Computed values

At the r2SCAN-D4//ωB97X-D3(BJ) level, the gas-phase dissociative ionization e⁻ + SiBrI3 → SiI3 + Br⁺ + 2 e⁻ (remark: not checked against measurements) shows a minimum energy thermochemically required for the reaction at 0 K of 15.27 eV.
At the r2SCAN ΔSCF level, the nearest metal to an H on metal at an O vacancy holding one H (charge -1; with two electrons trapped on metals) in amorphous mixed oxide of indium, gallium and zinc in the atomic proportions 5:1:6 (remark: not checked against measurements; a learned potential made the glass; without the cell's charged background, about 0.2 eV higher per unit of positive charge; most sites may ionize in a larger cell; some sites include a lasting rearrangement of the glass; most sites are probably less stable than at charge +1) shows an average Zn 2p binding energy shift for 4 sites occupied by Zn, with respect to the Zn average in the defect-free film of 0.13 eV, a min. ΔBE(Zn 2p) (4 Zn sites, vs. mean Zn BE of the defect-free film) of -0.06 eV and a Zn 2p chemical shift with respect to the average Zn 2p binding energy in the defect-free film, highest of 4 sites where that atom is zinc of 0.35 eV.
According to RPBE, Al replacing Si (Al_Si) in CoSi2 in Fm-3m (remark: not checked against measurements) has an E_f − E_f,min for Al sites, Co-rich limit bounded by zero native defect formation energy of 0.00 eV, an E_f − E_f,min for Al sites, Si-rich limit bounded by zero native defect formation energy of 0.00 eV and a relative formation energy of Al (most stable site = 0) at chemical potentials midway between the two limits of 0.00 eV.
At the HSE06 level, zincite (ZnO) shows an on-site spring constant k_min of oxygen in the most compliant direction of 12.5 eV/Å², an O self-force constant in the principal direction of intermediate stiffness of 13.2 eV/Å² and an O self-force constant along the stiffest principal axis of 13.2 eV/Å².